reaction Al(dmap)(CH3)2* → Al(CH3)2* + dmap* on Ni(111), dmap: 1-dimethylamino-2-propoxide
functional: harmonic transition-state theory on rev-vdW-DF2
remark: this method missed its lab check on barriers; only an estimate, as no saddle converged; further bonds break past the saddle
log10 of the backward rate constant in site⁻¹ s⁻¹ at 300 °C and unit coverages: 2.4
log10 of the reactive sticking probability at 300 °C: -4.6

4H-silicon carbide, complex formed by a Si-on-C antisite and O at an interstitial site (Si_C–O_i), 4H polytype, charge +1, spin 1/2, on the quasi-cubic site of C, about C1 symmetry, nucleus: Si with 1 O at 1.63 Å and 3 Si at 2.12 to 2.28 Å, part of the defect and with the most spin
functional: r2SCAN on HSE06 geometries
remark: this charge is never the stable one; the isotropic part lacks core polarization
Fermi-contact hyperfine coupling a for silicon-29: -82.2 MHz
anisotropic ²⁹Si hyperfine constant b (A∥ = a + 2b): -53.9 MHz

amorphous In-Ga mixed oxide with a molar In-to-Ga ratio of 1:5, Ga atom (bonded to 5 O; 3.38 Å from the defect) at an O vacancy holding one H (charge -1; as H on metal; the missing O was bonded to 1 In and 2 Ga; nearest metals Ga at 1.4 Å, Ga at 1.6 Å, In at 2.4 Å, Ga at 2.8 Å and Ga at 3.4 Å)
functional: DFT-r2SCAN
remark: not checked against measurements; a learned potential made the glass; metals trap two of the electrons, and in HSE06 such forms are almost never as stable as charge +1; without the cell's charged background, about 0.2 eV higher per unit of positive charge; with the core hole its sign may differ
initial-state chemical shift of the Ga 1s binding energy from its mean in the defect-free film: -0.76 eV
initial-state ΔBE(Ga 1s) vs. the same atom without the defect: -0.27 eV

amorphous SiO2 with 4.1 OH per nm², reaction O-H* + O-InCl2* → (O)2InCl* + HCl (later ligand exchange; following O-H* + InCl3 → O-InCl2* + HCl; the grafted In is bonded to one O and one OH of the surface), 1.45 nm² cell
functional: RPBE//r2SCAN+rVV10
remark: r2SCAN+rVV10 missed its lab check on barriers; may be largely strain; one patch of a glass that a learned potential made; the saddle may be that of another motion
energy barrier: 1.51 eV
activation barrier for the reverse reaction, starting from the adsorbed products: 0.08 eV
overall kinetic barrier (largest E_later − E_earlier over all pairs of states, counting desorption): 1.51 eV

F diffusion into the Si-terminated ZrSi2(021) surface, axes c < a < b, 1.6 F atoms/nm², from its most stable site up to 2.58 Å deep to that 2.58 to 5.16 Å deep
functional: rev-vdW-DF2
remark: not checked against measurements; the saddle leads to a state with a displaced host atom
overall energy barrier without zero-point correction: 0.82 eV
ZPE-corrected barrier minus uncorrected barrier: -0.01 eV
pre-exponential factor at 300 °C: 4.5e+12 s⁻¹

GaN (gallium nitride), complex formed by Al on the Ga site and a vacant Ga site (Al_Ga–Vac_Ga), charge -1, C1 symmetry, local vibrational mode: the 5th highest of 5, in a phonon gap
functional: DFT-r2SCAN
KE(N)/KE(mode) for N at 1.91 Å from defect Al (lower ratio of 2 such atoms): 0.03
tilt of the defect Al atom's oscillation direction away from the c-axis: 36 deg

α-aluminum oxide (R-3c, no. 167), Mn on the Al site (Mn_Al), charge 0, spin 2, about C1 symmetry, nucleus: O with 3 Al at 1.83 to 1.94 Å and 1 Mn at 1.96 Å, 1.96 Å from the atom with the most spin
functional: PBEsol on HSE06 geometries
isotropic hyperfine parameter a for ¹⁷O: -8.92 MHz
¹⁷O anisotropic hfi parameter (A∥ − a)/2: -1.02 MHz
¹⁷O quadrupole coupling constant: 2.10 MHz
atomic spin population (Voronoi partitioning): 0.086 electrons

reaction Ru(PhEt)(chd)* + O* → Ru(PhEt)* + cyclo[CH(O)CH2CH2CHCHCH]* on Ru(10-11), PhEt: ethylbenzene, chd: 1,3-cyclohexadiene
functional: r2SCAN+rVV10//rev-vdW-DF2
remark: the same calculation in rev-vdW-DF2 missed its lab check; an adsorbed state has a lower form, perhaps behind a barrier; a lower path, on which other bonds change too, may exist; the path's real top is probably higher; only an estimate, as no saddle converged
activation energy relative to the separately adsorbed reactants: 4.52 eV

amorphous In-Zn mixed oxide with a molar In-to-Zn ratio of 1:5, Zn atom (bonded to 4 O; 3.31 Å from the defect) at an O vacancy (charge +2; the missing O was bonded to 1 In and 2 Zn; nearest metals In at 2.1 Å, Zn at 2.3 Å, Zn at 2.4 Å, Zn at 3.1 Å and Zn at 3.1 Å)
functional: HSE06 on r2SCAN geometries
remark: such values missed their lab check; a learned potential made the glass
⁶⁷Zn quadrupolar coupling constant C_Q: 31.3 MHz

aqueous Si(SiH3)3-H + OH⁻ reaction (Si-H cleavage, Si cluster model), 6 extra explicit H2O, [etchant] = 1 M, associative pathway
functional: PBE0-D3(BJ)/SMD//B3LYP-D4
remark: this method missed its lab check
free energy of activation ΔG_act (25 °C, max. rise from reactants or any prior minimum): 77.8 kJ/mol
base-10 logarithm of the per-bond Eyring rate in s⁻¹ at 25 °C and an etchant concentration of 1 mol L⁻¹: -0.8

reaction (CH3)2NNH2* → N(CH3)2* + NH2* on Ir(111) precovered with 3.1 acac per nm², 1.61 nm² cell, acac: acetylacetonate
functional: r2SCAN+rVV10//rev-vdW-DF2
remark: the same calculation in rev-vdW-DF2 missed its lab check on clean surfaces' barriers; the layer has a lower arrangement that the search missed; the layer rearranges into a higher form than its reference, and a lower one may exist; the search may have missed a lower arrangement of the layer; it binds differently on the clean surface; the clean surface's cell may differ in width
change in transition-state energy from the clean surface, with both energies relative to the gas: 1.39 eV

Be atom occupying an Ru site in amorphous Ru50Ti50, mean of the per-site values
functional: DFT-r2SCAN
remark: a learned potential made the glass
magnetic moment of the beryllium atom, m(Be): 0 Bohr magnetons
d_NN of Be: 2.40 angstrom

hafnon (hafnium silicate), complex formed by F on the O site and H at an interstitial site (F_O–H_i), charge +1, spin 1/2, about C1 symmetry, nucleus: O with 1 Si at 1.60 Å and 2 Hf at 2.20 to 2.24 Å, 2.61 Å from the atom with the most spin
functional: r2SCAN on HSE06 geometries
remark: this charge is never the stable one; in a test radical the isotropic part was over 25% off the all-electron value
isotropic hyperfine parameter a for ¹⁷O: -8.82 MHz
¹⁷O anisotropic hfi parameter (A∥ − a)/2: -4.01 MHz

rhombohedral antimony(III) telluride, W at an interstitial site (W_i)
functional: r2SCAN+rVV10 with HSE06 band edges
remark: an unsure finite-size correction; a lower state may be missing; spin-orbit coupling matters here, and is left out; less sure for a partly filled d or f shell; a charge may not be stable; this method missed its lab check
transition level ε(2+/0) measured from the VBM: 0.11 eV
transition level ε(2+/0) measured down from the CBM: 0.33 eV

amorphous SiC:H dielectric whose H atomic fraction is 42% (represented by Si40C44H60), reaction Si-C + CH3OH → Si-OCH3 + H-C of one molecule with one Si-C bond, for cleavage of one typical Si–C bond of length 1.89 Å, Si center bound to 4 C, departing C bound to 2 H and 2 Si, angles at C of 105°, 107° and 115° to the bond
functional: r2SCAN+rVV10
remark: this method missed its lab check on reaction energies; the glass is a bond-switching model; other bonds change too
reaction energy ΔE referenced to the isolated molecule and the bare glass, negative if favorable: 1.35 eV

diamond-cubic Ge (Fd-3m), Al on Ge's site next to S on Ge's site, in its lowest form at each charge
functional: DFT-HSE06
transition level ε(1+/0) measured from the VBM: 0.47 eV
pressure dependence of the (+1/0) level above E_V, d(E_T − E_V)/dP: 17 meV/GPa
pressure coefficient of E_C − ε(+1/0): 34 meV/GPa

a Si dangling bond (backed by three Si) with added S near the interface of SiO2 on Si0.75Ge0.25(001) strained to Si, 0.8 Å into the Si0.75Ge0.25 from interface 2
functional: DFT-r2SCAN
remark: one site in one model; the site was built around H, so may be tight; a lower structure may be missing; the passivant also bonds to other atoms; the defect moves or rebonds away from this site; not checked against measurements
binding energy relative to an isolated S atom (positive if bound) with the Fermi level at the valence band maximum of Si0.75Ge0.25: 3.90 eV
binding energy relative to an isolated S atom with the Fermi level at midgap of Si0.75Ge0.25 (positive = bound): 3.61 eV

ordered Hf0.5Zr0.5O2 (Pc, no. 7), complex formed by Ta on the Hf site and H at an interstitial site (Ta_Hf–H_i), polar orthorhombic phase, Hf and Zr in alternate (001) planes, charge +1, spin 1/2, about C1 symmetry, nucleus: O with 1 Ta at 2.13 Å, 2 Zr at 2.16 to 2.26 Å, 1 Hf at 2.26 Å and 1 H at 2.43 Å, 2.13 Å from the atom with the most spin
functional: DFT-HSE06
remark: this charge is never the stable one
smallest-magnitude principal value of the ¹⁷O hyperfine tensor: 5.05 MHz
oxygen-17 hyperfine interaction tensor eigenvalue with the middle absolute value: 6.17 MHz
largest-magnitude principal value of the ¹⁷O hyperfine tensor: -6.52 MHz
core-polarization contribution to the ¹⁷O isotropic hyperfine coupling constant: 1.65 MHz

a-InGaZnO (In:Ga:Zn = 3:1:2), Ga atom (bonded to 4 O; 2.53 Å from the defect) at an O vacancy with one H 4.4 Å away (charge -1; as H on metal; the missing O was bonded to 3 In; the metals nearest to the vacant site are In at 1.5 Å, In at 2.2 Å, Ga at 2.5 Å, In at 2.7 Å and In at 3.5 Å)
functional: HSE06 on r2SCAN geometries
remark: such values missed their lab check; a learned potential made the glass; it may ionize in a larger cell; metals trap two of the electrons, and in HSE06 such forms are almost never as stable as charge +1; includes a lasting rearrangement of the glass
C_Q (e²qQ/h) of ⁷¹Ga: 29.1 MHz

RuAl (ruthenium aluminide) (Pm-3m, no. 221), K on the Ru site (K_Ru), Δμ_i ≤ 0 and vacancy E_f ≥ 0 as the only bounds on the rich limits, no limits from other compounds
functional: RPBE on r2SCAN geometries
remark: not checked against measurements; may not be converged with the cell's size
defect formation energy of dissolved K, Ru-rich chemical potentials, bulk K reference: 5.59 eV
defect formation energy of dissolved K, Al-rich chemical potentials, bulk K reference: 4.32 eV

reaction Rh(EtCp)(chd)(g) + 13 HCOOH(g) → Rh(s) + 26 CO(g) + 43/2 H2(g), chd: 1,3-cyclohexadiene
functional: rev-vdW-DF2
remark: this method missed its lab check, putting depositions too far uphill
electronic reaction energy ΔE_r: 32.25 eV
free energy change of the reaction at 200 °C, 1 bar of each gas: 4.37 eV
free energy change of the reaction at 300 °C, 1 bar of each gas: -0.27 eV
free energy change of the reaction at 400 °C, 1 bar of each gas: -4.95 eV

Ag-for-Mo substitution in a freestanding 2H-phase MoSe2 monolayer
functional: rev-vdW-DF2
remark: not checked against measurements
formation energy of the neutral defect referenced to fcc Ag and bcc Mo: 5.59 eV

GaAs (gallium arsenide) (F-43m, no. 216), As vacancy at the As core of the Lomer edge dislocation, Burgers vector 1/2⟨110⟩, line along ⟨110⟩, glide plane (001), core structure: 5/7 ring, one defect per 16.0 Å of line
functional: DFT-r2SCAN
remark: the crystal between the cell's cores is strongly sheared
distance from the dislocation core center to the most stable site, q = -1: 1.9 angstrom
excess Voronoi cell volume in the defect-free core at its preferred segregation site (charge state -1): 4.2 %

amorphous In-Ga oxide (In:Ga = 1:2), O atom (bonded to 3 Ga; 2.88 Å from the defect) at interstitial H (charge -1; as a hydroxyl; nearest metals Ga at 2.3 Å, Ga at 2.4 Å, Ga at 2.6 Å, Ga at 3.0 Å and In at 3.3 Å)
functional: DFT-r2SCAN
remark: not checked against measurements; a learned potential made the glass; metals trap two of the electrons, and in HSE06 such forms are almost never as stable as charge +1; without the cell's charged background, about 0.2 eV higher per unit of positive charge; with the core hole its sign may differ
initial-state chemical shift of the O 1s binding energy from its mean in the defect-free film: 0.39 eV
initial-state ΔBE(O 1s) vs. the same atom without the defect: 0.63 eV